Calculated properties

Compound  Space group  Case  Theory  ΔV/V [%]
TaNb4N5  R-3m  at 3 GPa  DFT-PBE  -0.950
MoReS<sub>4</sub>  P-3m1  2 GPa  PBE+D3(BJ)  -3.237
Sn2S3Se  P3m1  at 1.5 GPa  PBE+D3(BJ)  -4.337
Cd<sub>2</sub>SbBr  P3m1  2 GPa  PBE+D3(BJ)  -5.258
LiHgB2C2  P-3m1  at 4 GPa  PBE+D3(BJ)  -4.226
NaYGe<sub>2</sub>O<sub>6</sub>  P4/mmm  4 GPa  DFT-PBEsol  -1.905
PbCdSe2  R3m  at 2 GPa  DFT-PBEsol  -4.773
MnVAsSb  P3m1  2 GPa  DFT-PBEsol  -1.929
HfN  P6<sub>3</sub>/mmc  5 GPa  DFT-PBEsol  -1.671
Ag2I3  R-3c  at 4.5 GPa  DFT-r2SCAN  -10.39
2H-MoTe<sub>2</sub>  P6<sub>3</sub>/mmc  0.5 GPa  rev-vdW-DF2  -1.308
WMoSe<sub>4</sub>  P-3m1  3 GPa  rev-vdW-DF2  -5.390
GaAl2PAs2  P3m1  at 0.5 GPa  DFT-PBEsol  -0.641
BiSbO<sub>4</sub>  I4<sub>1</sub>/a  5 GPa  DFT-PBE  -4.035
Mo<sub>2</sub>PS<sub>2</sub>  R-3m  6 GPa  PBE+D3(BJ)  -5.951
BaSrO<sub>2</sub>  P4/mmm  6 GPa  DFT-PBEsol  -6.014